Calculated properties

We ran PBE0-D3(BJ) on gaseous Zn(NH2)2 and found that its Zn-L bond length (L bound through N) is 1.798 angstrom, its IAO charge on the central Zn is 1.34 e and its QTAIM charge on the central Zn is 1.06 e.